Calculations on Ti4Ta4Mo3 [C2/m] with r2SCAN yield a mean atoms-in-molecules (AIM) charge on Ti of 0.95 e, a mean atoms-in-molecules (AIM) charge on Ta of -0.26 e and a mean atoms-in-molecules (AIM) charge on Mo of -0.91 e.
With r2SCAN, we obtain for hexagonal C1 Ge3 Sm5 [P6_3/mcm] a mean atoms-in-molecules (AIM) charge on Sm of 1.48 e, a mean atoms-in-molecules (AIM) charge on Ge of -1.82 e and a mean atoms-in-molecules (AIM) charge on C of -1.96 e.
Calculations on trigonal Cr1 F6 Na1 Zn1 [P-31c] with r²SCAN+U yield a mean atoms-in-molecules (AIM) charge on Na of 0.92 e, a mean atoms-in-molecules (AIM) charge on Zn of 1.51 e, a mean atoms-in-molecules (AIM) charge on Cr of 2.05 e and a mean atoms-in-molecules (AIM) charge on F of -0.75 e.
Calculations on hexagonal Au2 Ga1 La1 [P6_3/mmc] with r2SCAN yield a mean atoms-in-molecules (AIM) charge on La of 1.68 e, a mean atoms-in-molecules (AIM) charge on Au of -0.96 e and a mean atoms-in-molecules (AIM) charge on Ga of 0.25 e.
With r2SCAN, we obtain for monoclinic P1 Pt1 Sc1 [P2_1/m] a mean atoms-in-molecules (AIM) charge on Sc of 1.63 e, a mean atoms-in-molecules (AIM) charge on Pt of -0.80 e and a mean atoms-in-molecules (AIM) charge on P of -0.83 e.
Calculations on triclinic Eu1 Na1 P2 S6 [P-1] with r2SCAN yield a mean atoms-in-molecules (AIM) charge on Na of 0.89 e, a mean atoms-in-molecules (AIM) charge on Eu of 1.79 e, a mean atoms-in-molecules (AIM) charge on P of 1.40 e and a mean atoms-in-molecules (AIM) charge on S of -0.91 e.
With r2SCAN, we obtain for La3Ni2Zn9 [Immm] a mean atoms-in-molecules (AIM) charge on La of 1.37 e, a mean atoms-in-molecules (AIM) charge on Ni of -0.50 e and a mean atoms-in-molecules (AIM) charge on Zn of -0.34 e.
Calculations on CaAuSn [Pnma] with r2SCAN yield a mean atoms-in-molecules (AIM) charge on Ca of 1.42 e, a mean atoms-in-molecules (AIM) charge on Au of -1.23 e and a mean atoms-in-molecules (AIM) charge on Sn of -0.19 e.